[r2SCAN+rVV10] Zr₃S₄Se₂ (No. 8): enthalpy of formation = -1.78 eV/atom
[PET-OMat-S (machine-learned potential)] ordered SrAs₀.₂₅P₂.₇₅ (No. 1): enthalpy of formation = -0.61 eV/atom